First-principles data

Crystal, Space group, Case, Functional, Remark, Result
Co + O dissociation channel of the isolated CoO molecule, -, -, ωB97M-V//ωB97X-D3(BJ), "not checked against measurements; unsure, as CCSD(T) disagrees", bond dissociation energy at 0 K 4.06 eV
otherwise adsorbate-free GaN(10-10) surface, -, "reaction In(CH3)2* → InCH3* + CH3* (decomposition of an adsorbed fragment; the group's CH3 moves to a surface Ga atom that is three or more bonds from its site, and its In atom bonds to a surface N atom that is two bonds from its site) at two bonded surface atoms (Ga-H and N-In(CH3)2), periodic surface cell, 1.32 nm²", transition-state theory on RPBE//r2SCAN+rVV10, r2SCAN+rVV10 missed its lab check on barriers; the surface rearranged as it relaxed, log10 of the rate constant of crossing the barrier in s⁻¹ (700 °C) 11.3; log10 of the rate constant of crossing the barrier in s⁻¹ (900 °C) 11.5; log10 of the rate constant of crossing the barrier in s⁻¹ (1100 °C) 11.6
β-gallium oxide, #12, "P incorporated on the O sublattice, O site (CN = 3, 2 tetrahedral Ga neighbors), Q = +1, P off-site after relaxation, w/o free-carrier scattering, defect conc. 1E20/cm3, temp. 300 K, relaxation-time approx.", PBEsol (partly with r2SCAN force constants) + T-matrix and Boltzmann transport, the same calculation in r2SCAN missed its lab check on dopants that give free carriers; the defect's scattering is probably a little low, phonon frequency (below which 50% of the heat is carried) 1.9 THz; phonon mean free path (below which 50% of the heat is carried) 78 nm
indium gallium zinc oxide, #160, "Nb incorporated on the In sublattice, ordered model, q = +2, n_def = 1×10²⁰ cm⁻³, without phonon-carrier scattering", PBEsol (partly with r2SCAN force constants) + T-matrix and Boltzmann transport, "the same calculation in r2SCAN missed its lab check on dopants that give free carriers; the defect's scattering is probably a little low; the change in the bonds probably reaches beyond the atoms calculated; the real, disordered material conducts heat much less well", lattice thermal conductivity at 300 K (perpendicular to c) 20.2 W/(m K); lattice thermal conductivity at 300 K (along c) 15.8 W/(m K)
two-atom system of uncharged B and Sn in free space, -, "lowest-energy state found, classical scattering from the repulsive branch, Sn incident on B at rest, as a function of laboratory energy", scalar-relativistic r2SCAN, not checked against measurements, nuclear stopping cross section (at 1198 eV) 481 eV Å²; nuclear stopping cross section (at 3594 eV) 807 eV Å²; nuclear stopping cross section (at 11981 eV) 1250 eV Å²; nuclear stopping cross section (at 35944 eV) 1590 eV Å²
reaction SF5Cl(g) → SF5(g) + Cl(g), -, -, B2GP-PLYP-D3(BJ)//ωB97X-D3(BJ), not checked against measurements, bond dissociation energy at 0 K 2.34 eV
substoichiometric polar Pca2_1 HfO2 with uncompensated oxygen vacancies occupying 1.56% of the O sublattice, -, "-2% biaxially strained (001) film, modeled with a cell of Hf32O63", r2SCAN+rVV10, -, mean Born effective charge of Hf 5.18 e; mean Born effective charge of O -2.63 e
(2×1)-reconstructed Si(100) with each dimer capped by one OH and one H (OH groups all on the same side of the row), -, "reaction O-[C3H9Si]* + MoO2Cl2 → O-MoOCl2(O[C3H9Si])* at a full inhibitor layer of (dimethylamino)trimethylsilane (bound by SiMe3(NMe2) + H* → SiC3H9* + C2H7N; 3.4 per nm²), less one molecule per cell,, simulation cell cross-section 1.18 nm²", HSE06-D3(BJ)//r2SCAN+rVV10, not checked against measurements, transition-state energy (relative to the separated reactants) 0.81 eV; activation barrier (from the adsorbed state) 1.74 eV; reaction energy (from the separated reactants to the adsorbed products) -0.62 eV
tetragonal (P42/nmc) Hf0.5Zr0.5O2 with Gd on 3.12% of the cation sites and Ta on 3.12% of the cation sites, -, "stress-free, one quasi-random Hf15Zr15GdTaO64 cell", HSE06 on r2SCAN+rVV10 geometries, the same calculation in r2SCAN+rVV10 missed its lab check, energy relative to the polar Pca21 phase 48.0 meV per formula unit
gaseous bis(tert-butylamino)silane (SiH2(NHtBu)2), -, "C atom (bonded to 3 H and C; one of 6 alike), molecule in isolation", PBEsol ΔSCF on r2SCAN+rVV10 geometries, -, "core-level C 1s binding energy (from the vacuum level, calibrated to one measured line) 290.17 eV; core-level C 1s binding-energy shift (relative to C bonded to 4 H in gaseous CH4) -0.67 eV"
amorphous In-Ga oxide (In:Ga = 3:1), -, "O atom (bonded to 3 In; 3.35 Å from the defect) at an O vacancy holding two H (charge +2; as one H on metal and a hydroxyl; the missing O was bonded to 2 In and 2 Ga; nearest metals Ga at 2.0 Å, In at 2.2 Å, Ga at 2.2 Å, In at 2.7 Å and Ga at 3.4 Å)", LAK on r2SCAN geometries, such values missed their lab check; a learned potential made the glass, quadrupole coupling C_Q of ¹⁷O 2.97 MHz
an isolated pair of neutral H and Mg atoms, -, "lowest electronic state found, head-on collision, by centre-of-mass energy", scalar-relativistic ωB97M-V, not checked against measurements, distance of closest approach (at 1 eV) 1.209 Å; distance of closest approach (at 3 eV) 1.084 Å; distance of closest approach (at 10 eV) 0.861 Å; distance of closest approach (at 30 eV) 0.593 Å; distance of closest approach (at 100 eV) 0.3437 Å; distance of closest approach (at 300 eV) 0.2044 Å